Simulation summary

* α-quartz SiO2 (P3221), F on O's site, net spin 1 μB at charge 0 and 0 μB at charge -1, in a metastable form at charge -1: HISS (remark: one charge is never the lowest (negative U); such barriers missed their lab check, and real ones can be far lower) electron capture barrier E<sub>b</sub> (classical, CCD, initial charge state q = 0) 0.02 eV, electron capture barrier from Marcus theory (initial charge state 0) 0.02 eV
* baddeleyite-type HfO<sub>2</sub>, molybdenum in an interstitial position, N↑ − N↓ equivalent to 0 μB at q = 0 and 1 μB at q = -1, higher-lying local minimum at q = 0: DD-r2SCAN (remark: a lower electronic state was found; the carrier changes its orbital on the way; from an extrapolated curve; such barriers missed their lab check, and real ones can be far lower) electron capture barrier E<sub>b</sub> (classical, CCD, initial charge state q = 0) 0.00 eV
* Si, indium–gold complex (In<sub>Si</sub>–Au<sub>Si</sub>), μ<sub>tot</sub>(q = -1) = 1 μB, μ<sub>tot</sub>(q = -2) = 0 μB: DD-r2SCAN (remark: from an extrapolated curve; such barriers missed their lab check, and real ones can be far lower) classical barrier for hole capture at charge state -2 (configuration-coordinate diagram) 2.07 eV
* 4H-CSi, silicon self-interstitial, N↑ − N↓ equivalent to 0 μB at q = +4 and 1 μB at q = +3, higher-lying local minimum at q = +3: DD-r2SCAN (remark: one charge is never the lowest (negative U); an unsure charge correction; from an extrapolated curve; such barriers missed their lab check, and real ones can be far lower) electron capture barrier E<sub>b</sub> (classical, CCD, initial charge state q = +4) 2.00 eV
* β-Si3N4 (P63/m), P on Si's site next to interstitial H, net spin 0 μB at charge 0 and 1 μB at charge -1: HISS (remark: it has rearranged away from the named sites; one charge is never the lowest (negative U); from an extrapolated curve; such barriers missed their lab check, and real ones can be far lower) electron capture barrier E<sub>b</sub> (classical, CCD, initial charge state q = 0) 0.04 eV, electron capture barrier from Marcus theory (initial charge state 0) 0.04 eV, Marcus barrier height for hole trapping at the defect with charge -1 0.99 eV
* monoclinic ZrO2 (P21/c), Ca on Zr's site, net spin 1 μB at charge -1 and 0 μB at charge -2: DFT-r2SCAN (remark: one charge is never the lowest (negative U); such barriers missed their lab check, and real ones can be far lower) electron capture barrier E<sub>b</sub> (classical, CCD, initial charge state q = -1) 1.77 eV
* GaN, substitutional molybdenum impurity at the gallium site, μ<sub>tot</sub>(q = +2) = 1 μB, μ<sub>tot</sub>(q = +1) = 2 μB: DD-r2SCAN (remark: from an extrapolated curve; such barriers missed their lab check, and real ones can be far lower) classical barrier for hole capture at charge state +1 (configuration-coordinate diagram) 0.22 eV